| Crystal | Method | Remark | D(0 K) [eV] |
|---|---|---|---|
| the gas-phase dissociation Zr(OMe)4⁺ → Zr(OMe)3 + OCH3⁺ (rearranged) | ωB97M-V//ωB97X-D3(BJ) | not checked against measurements | 2.99 |